## Co2Ru2NbZr (Imm2)
DFT-PBEsol results
remark: without LO-TO splitting
highest phonon wavenumber at q = 0 (without LO–TO splitting): 320 cm⁻¹

## Sn4AgAu15 (P4/mmm)
DFT-PBEsol results
remark: without LO-TO splitting
highest phonon wavenumber at q = 0 (without LO–TO splitting): 148 cm⁻¹